{"compound": "silicon", "space_group": "Fd-3m, no. 227", "system": "ordered alloy with selenium at a site fraction x = 1/16 on the silicon sublattice, neutral Si15Se cell of symmetry F-43m, in tension along [111], other stresses relaxed", "method": "r²SCAN", "true stress in tension at 1% strain [GPa]": 1.16, "true stress in tension at 2.5% strain [GPa]": 2.97, "true stress in tension at 3.1% strain [GPa]": 3.75, "true stress in tension at 3.8% strain [GPa]": 4.56, "true stress in tension at 4.1% strain [GPa]": 4.97}
{"compound": "aluminum nitride", "space_group": "P6_3mc, no. 186", "system": "wurtzite structure, under a constant hydrostatic tension of 2 GPa, in tension along [0001], other stresses relaxed, stress and strain counted from the hydrostatic state", "method": "GGA-PBEsol", "true stress in tension at 15% strain [GPa]": 38.4, "true stress in tension at 15.8% strain [GPa]": 38.6, "true stress in tension at 17.5% strain [GPa]": 37.9, "true stress in tension at 20% strain [GPa]": 33.1}